First-principles data

Task: estimate the r2SCAN+rVV10 result for a (111) slab of alpha-copper indium diselenide.
Answer: surface energy 0.65 J/m2

Task: estimate the r²SCAN result for the (100) surface of ullmannite-type PdSbS (P213).
Answer: adsorption energy of C by r2SCAN 3.938 eV, adsorption energy of CH3 by r2SCAN 0.63 eV and adsorption energy of C less that of CH3 by r2SCAN 3.31 eV